Simulation summary

Formula; System; Functional; Remark; Result
bare Ru(0001); "HfCl4 adsorbed on a full inhibitor layer of CF3C2H4SH (bound by CF3C2H4SH → C3H4SF3* + ½ H2; 5.7 per nm²), 1.57 nm² cell"; r2SCAN+rVV10; -; "closest approach of the molecule's Cl to any inhibitor F atom 3.25 angstrom; vertical position of the precursor's Hf atom relative to the topmost non-hydrogen atom of the unperturbed layer, positive above 3.0 angstrom; Q_Bader(adsorbate) 0.03 e"
clean tungsten (110) surface; "MoCl5 adsorbed on a full inhibitor layer of CF3C2H4SH (bound by CF3C2H4SH → C3H4SF3* + ½ H2; 6.1 per nm²), less one molecule per cell,, 1.48 nm² cell"; r2SCAN+rVV10; "it binds more strongly between the inhibitors; the reference layer relaxed to a lower form"; "closest approach of the molecule's Cl to any inhibitor F atom 3.12 angstrom; vertical position of the precursor's Mo atom relative to the topmost non-hydrogen atom of the unperturbed layer, positive above 2.2 angstrom; Q_Bader(adsorbate) -0.22 e"